With r2SCAN+rVV10, we obtain for the (001) surface plane of In2SnO5 in #63 (slab thickness = 15.7 Å) a surface formation energy of 1.38 J/m².

With GGA-PBEsol, we obtain for AgCu5 in #65 a cell volume per atom of 12.2 Å³/atom.

Calculations on a thin (0001)-oriented layer of Ni2Sn3 (thickness of about 11 Å, with substitution of the outermost Ni by Pd) with HSE12 yield an average DOS within approximately ±0.2 eV of the Fermi level of 0.389 states/eV per atom.

Calculations on Hg_Cd (site 4 of 4) in Cd2ZnS2Se in #1 (substitution level 1/8) with HISS yield a theoretical widest band gap in the vicinity of the Fermi level of 2.128 eV and a theoretical electronic gap between occupied and empty levels of 2.128 eV.

With r²SCAN, we obtain for the (10-10) surface plane of Hf6PtTe2 in #189 (slab thickness = 13.2 Å) an average DOS within approximately ±0.2 eV of the Fermi level of 0.806 states/eV per atom.

Calculations on the (10-10) surface plane of Sc2InN in #194 (slab thickness = 5.6 Å) with PET-MAD-S 1.6 (machine-learned potential) yield a surface formation energy of 1.58 J/m².

Calculations on RhMn3Se8 in #164 with r2SCAN+rVV10 yield a K0 of 44 GPa.

With PET-OMat-S (machine-learned potential), we obtain for MnFe7B8 in #8 a transverse elastic wave velocity in the polycrystal of 4.618 km/s and a θD^el of 762.6 K.

Calculations on Cd_In (site 1 of 3) in Sr5In3 in #69 (substitution level 1/12) with N12 yield an average DOS within approximately ±0.4 eV of the Fermi level of 1.054 states/eV per atom.

Calculations on Ga_Al (8-fold site) in HfMnIr2Co2Al2 in #115 (substitution level 1/8) with GGA-PBEsol yield a unit cell dimension a of 4.205 angstrom, a cell length c of 6.093 angstrom, a mean dopant-site bond length (CN = 8) of 2.556 angstrom and a ΔV_atom/V_atom of 0.101 %.

With rMS-RPBEl, we obtain for Br_Se (site 3 of 8) in Hf2ZrSnSe8 in #156 (substitution level 1/24) (remark: doubtful: the moment doesn't fit the electron count, so bands are partly filled on this k-mesh) a net spin magnetic moment per cell of 0.605 μB and a maximum spin magnetic moment on a single atom of 0.107 μB.

With PET-OMAD-S (machine-learned potential), we obtain for Ta2WPt in #40 a K0 of 247 GPa.

With HISS+SOC, we obtain for the (100) surface of YCoSn in Pnma (3.6 Å film) (remark: doubtful: this k-mesh is coarse for a metal) a CBM depth below vacuum of 3.21 eV.

Calculations on a sheet of YHBrI in P-3m1 (2 layers) with HISS+SOC yield a theoretical band gap of 4.29 eV.

With HSE, we obtain for the (110) surface plane of Ag3Cu7 in #123 (slab thickness = 4.0 Å) a theoretical band gap of 0.00 eV.

With BEEF-vdW, we obtain for a thin (010)-oriented layer of Mg2ZnSi (approximately 8 Å thick, indexed in the ordered unit cell, with Ca on the outermost Mg sites) a theoretical band gap of 0.00 eV.